Simulation summary

According to GGA-PBE, Nb2CB in R-3m has a mean density of states in a window of roughly ±0.2 eV centred on E_F of 0.402 states/eV per atom and an average Fermi velocity of 4.971 10⁵ m/s.

According to GGA-PBEsol, FePt2Ni in Pmmm (+2.4% uniaxial strain along [001], other dimensions held) has a mean density of states in a window of roughly ±0.2 eV centred on E_F of 1.074 states/eV per atom, an average Fermi velocity of 3.101 10⁵ m/s, a spin polarization ratio near the Fermi energy of -33.85 %, a largest atomic spin magnetic moment of 2.984 Bohr magnetons, a strain energy of 8.806 meV per atom and a uniaxial stress (+ tensile, − compressive) of 8.774 GPa.

According to GGA-PBE, TlIn3SbBi3 in Amm2 (+3% (001) biaxial strain) has a mean density of states in a window of roughly ±0.2 eV centred on E_F of 0.435 states/eV per atom and an average in-plane normal stress (+ tensile, − compressive) of 1.229 GPa.

At the DFT-LDA level, ordered HgSe0.5Te0.5 in R-3m shows a mean density of states in a window of roughly ±0.2 eV centred on E_F of 0.524 states/eV per atom and an average Fermi velocity of 6.470 10⁵ m/s.

At the optB88-vdW level, the lanthanum iridium gold silicide La2IrAuSi2 in Imm2 shows a mean density of states in a window of roughly ±0.2 eV centred on E_F of 0.651 states/eV per atom.

At the r²SCAN level, ordered Sn0.5Ge1.5Pb in I-4m2 shows a mean density of states in a window of roughly ±0.2 eV centred on E_F of 0.103 states/eV per atom.

At the GGA-PBE level, MnFe3 in C2/m (at 2 GPa) (remark: doubtful) shows a mean density of states in a window of roughly ±0.2 eV centred on E_F of 1.361 states/eV per atom, an average Fermi velocity of 2.503 10⁵ m/s, a spin polarization ratio near the Fermi energy of 11.79 % and a largest atomic spin magnetic moment of 1.780 Bohr magnetons.

At the GGA-PBE level, L10 AuAg in P4/mmm (-0.5% (100) biaxial strain) shows a mean density of states in a window of roughly ±0.2 eV centred on E_F of 0.248 states/eV per atom, an average Fermi velocity of 11.35 10⁵ m/s, a strain energy of 0.549 meV per atom and an average in-plane normal stress (+ tensile, − compressive) of -0.966 GPa.

At the LDA (VWN) level, Ge2SbGaTe5 in P3m1 (-1.5% (0001) biaxial strain) shows a mean density of states in a window of roughly ±0.2 eV centred on E_F of 0.338 states/eV per atom.

At the GGA-PBE level, TaV3N4 in R-3m shows a mean density of states in a window of roughly ±0.2 eV centred on E_F of 0.775 states/eV per atom.

At the GGA-PBE level, Ir2GeSi in P21 (remark: doubtful) shows a mean density of states in a window of roughly ±0.2 eV centred on E_F of 0.121 states/eV per atom.

According to GGA-PBE, rutile tungsten dioxide has a mean density of states in a window of roughly ±0.2 eV centred on E_F of 0.298 states/eV per atom.

At the r2SCAN+rVV10 level, RuPI in P-6m2 shows a mean density of states in a window of roughly ±0.2 eV centred on E_F of 1.115 states/eV per atom.

According to GGA-PBE, W2AgNi intermetallic in Pmmm has a mean density of states in a window of roughly ±0.2 eV centred on E_F of 1.054 states/eV per atom and an average Fermi velocity of 3.641 10⁵ m/s.

According to AM05, NbMoCo2 intermetallic in Cmmm has a mean density of states in a window of roughly ±0.2 eV centred on E_F of 0.944 states/eV per atom and an average Fermi velocity of 4.032 10⁵ m/s.

According to r²SCAN, PtNiAl3 intermetallic in P3m1 (12 GPa) has a mean density of states in a window of roughly ±0.2 eV centred on E_F of 0.182 states/eV per atom.